Simulation summary

compound, symmetry, case, theory, number of Ga lattice sites left unoccupied, number of N lattice sites left unoccupied, "residual misplaced atom count (interstitial, shifted or anti-site)", number of atoms that replaced another atom of the same element, final displacement of the primary knock-on atom [Å]
GaN, P63mc, "N recoil, WZ, PKA coordinated by 4 Ga, 192 atoms, 0 K, recoil ≈3° off a bond axis and toward that neighbor, 3° to a PKA→bonded neighbor vector, 71° to c, impact parameter b = 0.1 Å for Ga 1.9 Å downrange, single run, E_PKA = 29.7 eV", r2SCAN molecular dynamics, 0.00, 1, 2, 0.00, 4.4